Computed values

Task: estimate the r²SCAN result for P diffusion along the Σ5 (310)[001] symmetric tilt grain boundary in fcc Ir (remark: this method missed its lab check).
Answer: migration barrier of the P interstitial or interstitialcy (along [001]) 1.61 eV and migration barrier of the P interstitial or interstitialcy (along [1-30]) 1.64 eV